| Compound | Space group | System | lab value | Method | Remark | EA [eV] |
|---|---|---|---|---|---|---|
| ZrGeTe4 | Cmc21 | (110) surface, 3.9 Å film | - | PBE | - | 3.8 |
| 3C-SiC(110) surface | - | 13.9 Å film with H-terminated surfaces | - | r2SCAN | - | 3.2 |
| orthorhombic LaScAl₂O₆(100) surface | Imm2, #44 | 10.7 Å thick film | - | PBE | doubtful: the cells may differ in a second way, such as a distortion that only some of them made, so their differences needn't come from the stated change | 2.1 |
| rhombohedral ordered Ga₀.₂Al₀.₈P₀.₂As₀.₈(112̄0) surface | R3m, #160 | 6.0 Å thick film | - | PBEsol0 | - | 4.6 |
| trigonal CaZrO₃(112̄0) surface | P3m1, #156 | 3.5 Å thick film | - | PBE | - | 1.4 |
| rhombohedral InGaSe₃ | R3m, #160 | isolated sheet, 1L | - | PBE+D4 | doubtful | 5.7 |
| rhombohedral AsSbSe₂Te | R3m, #160 | isolated sheet, 1L | - | HSE06@PBE | doubtful | 4.4 |
| rhombohedral InScZnO₄(112̄0) surface | R3m, #160 | 6.8 Å thick film | - | PBEsol | - | 3.6 |
| rhombohedral ordered Sn₀.₅Ge₀.₅S₀.₅Se₀.₅(112̄0) surface | R3m, #160 | 6.0 Å thick film | - | HSE06@PBE | - | 4.0 |
| wolframite-type ZnWO₄(001) surface | - | 5.0 Å thick film | - | vdW-DF | - | 4.0 |
| W₂MoTe₂S₂Se₂ | - | isolated sheet | - | PBEsol | - | 3.6 |
| quartz (SiO₂) | P3₁21, #152 | (0001)-oriented surface, 5.5 Å thick film | SiO2 (phase not stated): electron affinity 0.9 eV | PBEsol | - | 4.8 |